Computed values

r²SCAN predicts that langasite-type La₃Zn₃SbSi₂O₁₄ has an electric field gradient Vzz at La of -12.4 ×10²¹ V/m², a η of the EFG at La of 0.66, a La NQCC (absolute value) of 61.9 MHz, a maximum lanthanum nuclear quadrupole resonance (NQR) frequency of 12.6 MHz, an electric field gradient Vzz at Zn of -7.10 ×10²¹ V/m² and a η of the EFG at Zn of 0.15. r2SCAN+rVV10 predicts that K₂TlInBr₆ (space group No. 146) has an electric field gradient Vzz at Tl of 3.21 ×10²¹ V/m², a η of the EFG at Tl of 0.00, an electric field gradient Vzz at In of 0.21 ×10²¹ V/m², a η of the EFG at In of 0.00, an In NQCC (absolute value) of 3.92 MHz and a maximum indium nuclear quadrupole resonance (NQR) frequency of 0.653 MHz.